Simulation summary

With r2SCAN, we obtain for BaGeS2 [Pm] a mean bond length between the Ge site and its 3 nearest neighbours of 2.436 Å.